First-principles data

gaseous La(OEt)3⁺, doublet, cation of: triethoxolanthanum; ωB97X-D3(BJ); shortest distance from the central lanthanum atom to a ligand oxygen atom 2.108 Å; longest La–O distance from the central atom to a ligand 2.548 Å; θ_min(O–La–O) 98 deg; max. bond angle O-La-O 111 deg